Computed values

formula; system; method; remark; result
aqueous cleavage of the Si-H bond of Si(OSiH3)2(SiH3)-H (a cluster model of silicon's native oxide) by F⁻; 3 additional explicit H₂O, etchant at 1 mol L⁻¹, associative reaction path; r2SCAN-D4/SMD//B3LYP-D4; "this method missed its lab check; no saddle was found, so a constrained structure stands in for it"; Gibbs energy of activation Δ‡G for TS1 measured from the isolated reactants (formation of the Si-F bond, 25 °C) 48.3 kJ/mol
cyclo[C(CHCH3)CHCHCHCHCH](ads) on Ru(10-11); -; rev-vdW-DF2; -; "d(C_ads–Ru_surf), shortest 2.15 angstrom; longest C-C bond length in the adsorbate 1.51 angstrom"
substitutional N at the O site in a-InGaZnO with In:Ga:Zn = 1:1:2; first coordination shell of the O site before defect formation: In 2.04 Å, Zn 2.07 Å, Zn 2.10 Å, In 2.17 Å; DD-PBE0; "a learned potential made the glass; not checked against measurements, and a related check on crystals missed; a single hole may be bound too weakly; one site in one model"; effective correlation energy U -0.36 eV
gas-phase dissociative electron attachment e⁻ + 2-C5F8 → CF3CF2CCCF2 + F⁻; parent molecule: octafluoro-2-pentyne; r2SCAN-D4//ωB97X-D3(BJ); not checked against measurements; thermochemical reaction threshold ΔE(0 K) 1.32 eV